Calculations on Cs2SrMg2S4 in C2/m (+1.6% (001) biaxial strain) with PBEsol+D3(BJ) yield an E_strain of 3.127 meV/atom and an average in-plane stress (tensile positive) of 1.086 GPa.
Calculations on TaV2N3 in R32 with MS-B86bl yield a calculated band gap of 0.00 eV.